Calculated properties

| compound | space group | case | method | d<sub>NN</sub>(W–Si) at q = 0 [Å] | magnitude of the W displacement from its lattice site for defect charge 0 [Å] |
|---|---|---|---|---|---|
| zinc-blende GeSi | F-43m | W on Ge's site | HSE06 | 2.43 | 0.11 |
| GeSi<sub>3</sub> | P-4m2, tetragonal | W dopant on a Si site (WSi), ordered alloy, 1c site with 4 Si nearest neighbors at an average distance of 2.36 Å | r2SCAN | 2.44 | 0.03 |